Calculated properties

With r2SCAN, we obtain for VPd2 (space group Immm) (-0.8% uniaxial strain along [001]) (remark: without LO-TO splitting) a highest zone-center phonon frequency of 226 cm⁻¹.
Calculations on Ir₂SrGe₂ (space group Fmmm) with HSE06 yield a computed band gap of 0.0 eV.
With HSE06, we obtain for Ag2InAlS2Se2 (space group P1) a volume of 25 Å³ per atom.
Calculations on Cd₃N₂ (space group P3̄m1) (fixed Ca₃N₂ cell) with HSE06 yield a lowest optical phonon at the zone centre (negative if imaginary) of -151.7 cm⁻¹.
With PBEsol, we obtain for MnCo5P (space group P4/mmm) a net magnetic moment of 0.3 μB per atom.
With r2SCAN+D3(BJ), we obtain for Sb₅AsP₆ (space group P31m) a volume of 27 Å³ per atom.
Calculations on In2GaAlSb4 (space group P3m1) with r2SCAN yield a volume of 32 Å³ per atom.
With r2SCAN, we obtain for Cr₃VB₂ (space group Fmm2) ([001] axis strained uniaxially by +1.6%) (remark: without LO-TO splitting) a highest zone-center phonon frequency of 687 cm⁻¹.
Calculations on Zr₃MgN (space group Pmmm) ([100] axis strained uniaxially by -1.2%) with HSE06 yield a volume of 19 Å³ per atom.
Calculations on Mg₂SrCs₂S₄ (space group C2/m) with PBEsol0 yield a computed smallest direct gap of 4.312 eV.
Calculations on Al₃NPAs (space group Imm2) with r2SCAN yield a volume of 17 Å³ per atom.
With PBEsol, we obtain for rock salt MgSe (space group Fm3̄m) (biaxial ε_∥ = -3%, (001) plane) a volume of 19 Å³ per atom.
Calculations on ZrSbSe (space group Immm) with PBEsol yield a bulk modulus of 88 GPa.
With HSE06, we obtain for Pb6SSe5 (space group C2/m) a computed band gap of 0.8 eV.
With LDA, we obtain for La₂Cd₂Sb₂N (space group I4/mmm) a formation energy of -0.7 eV per atom.
With PET-OMat-S+D3(BJ) (machine-learned potential), we obtain for ZnBaAsI (space group R3̄m) a formation energy of -1.1 eV per atom.
Calculations on InNa₃I₃Cl₃ (space group P1) with PET-OMAD-S (machine-learned potential) yield a shear modulus (Hill average) of 6.96 GPa, a Young's modulus (Hill average) of 18.51 GPa, a highest zone-centre vibration of the computed cell of 225.3 cm⁻¹, a Poisson's ratio (Hill average) of 0.329, a longitudinal speed of sound in a polycrystal of 2.743 km/s and a transverse speed of sound in a polycrystal of 1.384 km/s.
Calculations on ZrS₂ (space group P6₃mc) ([0001] axis strained uniaxially by +3.6%) with HSE06+D3 yield a lattice constant a of 3.660 Å, a lattice constant c of 12.57 Å, a density of 3.539 g/cm³, a mean distance to the nearest neighbour of 2.557 Å, a shortest distance from Zr to its first shell of neighbours of 2.557 Å and a longest distance from Zr to its first shell of neighbours of 2.558 Å. In experiments on unstrained ZrS2 (hexagonal, P-3m1), the density is 3.87 g/cm³.
Calculations on Ir₁₀MoTa (space group C2/m) with r2SCAN+rVV10 yield a formation energy of -0.3 eV per atom.
Calculations on Ti2AuB2 (space group Cmmm) with rev-vdW-DF2 (remark: doubtful: it includes the strain energy of another functional's geometry) yield a formation energy of -0.8 eV per atom.
Calculations on Be₂RbBO₃F₂ (space group R32) with PBEsol yield a static dielectric constant of 5.
With r2SCAN+D3(BJ), we obtain for SrBi2O4 (space group C2/m) (+2% uniaxial strain along [001], other dimensions held) a mean distance to the nearest neighbour of 2.128 Å, a shortest distance from Bi to its first shell of neighbours of 2.009 Å and a longest distance from Bi to its first shell of neighbours of 2.277 Å.
With r2SCAN, we obtain for TaTi2Al4 (space group I4/mmm) a density of states within about 0.2 eV of the Fermi level of 0.517 states/eV per atom.
Calculations on SnNb₂ (space group Cmmm) with PBEsol yield a bulk modulus of 165 GPa.
With PET-OMat-S (machine-learned potential), we obtain for AuTi₃N (space group Pm3̄m) (biaxial ε_∥ = +1%, (001) plane) a volume of 14 Å³ per atom.
Calculations on Pt₂ZrSe₆ (space group P3̄m1) with HSE06+D3(BJ) yield a lowest optical phonon at the zone centre (negative if imaginary) of 35.10 cm⁻¹.
Calculations on AlPSiS (space group P3m1) with vdW-DF3-opt1 yield a volume of 21 Å³ per atom.
Calculations on AlFeCr₂ (space group Pmmm) with r2SCAN (remark: doubtful: it relaxed to a cell whose proportions differ from the given one's by over 8%) yield a volume of 13 Å³ per atom.
Calculations on PbCd₃Te₄ (space group Pmm2) (fixed Cd₃HgTe₄ cell) with PET-MAD-S 1.6 (machine-learned potential) (remark: without LO-TO splitting) yield a highest zone-center phonon frequency of 166 cm⁻¹.
With PBEsol, we obtain for SnPb₃Se₃Te (space group R3m) (biaxial ε_∥ = -2%, (0001) plane) a volume of 29 Å³ per atom.
With PBEsol, we obtain for Cu₂Nb₃ (space group I4/mmm) a volume of 15 Å³ per atom.
With HSE06+BSE, we obtain for InNaSiF₆ (space group P312) a binding energy of the lowest direct exciton of 1.380 eV, an energy of the lowest bright exciton of 4.092 eV and a refractive index at 589 nm with excitons of 1.705.